Computed values

When MgHgZn₄Te₆ in P3m1 is calculated with HSE06, the formation energy is -0.61 eV/atom.
We ran PET-OMAD-S (machine-learned potential) on Ga incorporated on the Ge sublattice (Ga_Ge) (4-fold site) in La₂Ni₄AgGe₃ in C222 (1-in-9 replacement) and found that its substitution energy is 0.21 eV.
When a neutral Rh vacancy (site 2 of 2) in WMoRh2 in Pmm2 (32-atom cell, from the pure elements) is calculated with TM (remark: doubtful: it includes the strain energy of another functional's geometry), the formation energy is 3.78 eV.
When a (001)-oriented HgPb₂Br₄ surface in C2/m (14.4-Å-thick slab) is calculated with PBEsol, the electron affinity is 4.31 eV.
We ran r2SCAN+D3(BJ) on S incorporated on the I sublattice (S_I) (2-fold site) in PoI₄ in P1̄ (1-in-24 replacement) and found that its net spin moment of the cell is 1 μB and its largest spin moment on one atom is 0.484 μB.
We ran r2SCAN+D3(BJ) on Cl incorporated on the Te sublattice (Cl_Te) in Ga₂TeSe in P6̄m2 (1-in-8 replacement) and found that its lattice constant a is 3.914 Å, its lattice constant c is 16.43 Å, its mean distance from the doped site to its 3 nearest neighbours is 2.569 Å and its change in volume per atom is -0.717 %.
When Ta₂NbAsP₂ in Amm2 is calculated with PBEsol, the elastic Debye temperature is 458.5 K.
When Se substituting for Cl (site 2 of 3) in TcCl3 in R-3m (1 in 18) is calculated with SCAN, the net spin moment of the cell is 1 μB and the largest spin moment on one atom is 0.427 μB.
When a neutral Zn monovacancy (V_Zn) in TiCu₃Zn₄ in P4/mmm (calculated in a cell of 32 atoms) is calculated with r2SCAN, the density of states within about 0.4 eV of the Fermi level is 0.503 states/eV per atom.
We ran BEEF-vdW on Cu incorporated on the Ni sublattice (Cu_Ni) (site 2 of 2) in Ni₃GeS₂Se₂ in C2 (1-in-12 replacement) and found that its density of states within about 0.4 eV of the Fermi level is 0.778 states/eV per atom.
We ran PBEsol on Sb substituting for Mo in β-MoSi2 in P6222 (1 in 9) and found that its calculated gap between filled and empty levels is 0.000 eV.
When enargite-type Cu₃PS₄ is calculated with PBEsol+D3(BJ), the calculated widest gap near the Fermi level is 1.121 eV and the calculated gap between filled and empty levels is 1.121 eV.
When Sr₂ZnO₂I₂ in I4/mmm is calculated with MACE-MPA-0+D3(BJ) (machine-learned potential), the volume is 22.9 Å³/atom.
We ran vdW-DF-cx on Zn incorporated on the Fe sublattice (Zn_Fe) in Ta₄FeP in P4/mcc (1-in-4 replacement) (remark: doubtful: it includes the strain energy of another functional's geometry) and found that its substitution energy is 0.56 eV.
When a (112̄0)-oriented C40 TaGe₂ surface (9.1-Å-thick slab) is calculated with r2SCAN (remark: doubtful), the density of states within about 0.2 eV of the Fermi level is 0.306 states/eV per atom.
When a (001)-oriented Ta₂Nb₉ surface in C2/m (6.2-Å-thick slab) is calculated with r2SCAN, the density of states within about 0.2 eV of the Fermi level is 0.968 states/eV per atom.
When a (101̄1)-oriented Co₂Cu₂Al surface in R3̄m (6.6-Å-thick slab) is calculated with HSEsol (remark: doubtful: it includes the strain energy of another functional's geometry), the surface energy is 0.20 J/m2.
When the (11-20) surface of InGa3AsSb3 in R3m (6.5 Å film) is calculated with HISS (remark: doubtful: this k-mesh is coarse for a metal), the ionization energy is 5.28 eV.
When YNiAl2 in Cmcm is calculated with r2SCAN, the bulk modulus is 97 GPa.
When a neutral Pd monovacancy (V_Pd) (site 1 of 3) in LaPd₆Cu₆ in C2/m (calculated in a cell of 26 atoms) is calculated with r2SCAN, the mean outward shift of the defect site's first shell of neighbours is -0.021 Å and the largest shift of a host atom is 0.226 Å.
When a neutral N monovacancy (V_N) in Mg₂YSnN in P4/mmm (relative to the pure elements, supercell of 30 atoms) is calculated with PBEsol, the formation energy is 2.59 eV.
When a (001)-oriented HfZr₂ surface in Cmcm (10.1-Å-thick slab) is calculated with r2SCAN, the surface energy is 1.81 J/m2.
When Sn substituting for Pb in CsPbCO3F in P-6m2 (1 in 6) is calculated with r2SCAN (remark: doubtful: the cell's symmetry or starting geometry may have kept it from a lower structure), the mean distance from the doped site to its 8 nearest neighbours is 2.634 Å.
When Na substituting for Ag in SrAg2GeS4 in I222 (1 in 8) is calculated with HSE06, the substitution energy is -1.66 eV.
When Au incorporated on the Pd sublattice (Au_Pd) in Ba₄PdAg₃ in Pmm2 (1-in-4 replacement) is calculated with TM, the density of states within about 0.4 eV of the Fermi level is 0.732 states/eV per atom.
When Nb₂Tl₅S₄Cl₉ in Immm is calculated with r2SCAN, the lattice constant a is 7.048 Å, the lattice constant b is 9.607 Å and the lattice constant c is 15.78 Å.
We ran r2SCAN on a (010)-oriented TiVS₃ surface in P2₁/m (9.7-Å-thick slab) and found that its mean distance to the nearest neighbour is 2.288 Å, its distance between the film's outermost nuclei is 9.225 Å and its shortest distance between two atoms is 2.173 Å.
When a (112̄0)-oriented RbLiPdF₆ surface in P312 (7.9-Å-thick slab) is calculated with r2SCAN, the electron affinity is 7.48 eV.
We ran r2SCAN+rVV10 on S incorporated on the Te sublattice (S_Te) (next to 1 Ag and 3 Mn) in NaAgMnTe₂ in P3m1 (1-in-12 replacement) (remark: not the ground state) and found that its calculated widest gap near the Fermi level is 0.830 eV and its calculated gap between filled and empty levels is 0.830 eV.
When a (0001)-cut slab of Mg₂Sc₃Pd₄ (thickness: approx. 9 Å, indexing: ordered cell) is calculated with HSE06, the density of states within about 0.2 eV of the Fermi level is 0.551 states/eV per atom.
We ran v2-sregTM on YCoIn5 in P4/mmm and found that its density of states within about 0.4 eV of the Fermi level is 0.412 states/eV per atom.
We ran PET-OMAD-S (machine-learned potential) on Cd incorporated on the Zn sublattice (Cd_Zn) in La₄Pt₃Zn in Pmm2 (1-in-4 replacement) and found that its substitution energy is 0.25 eV.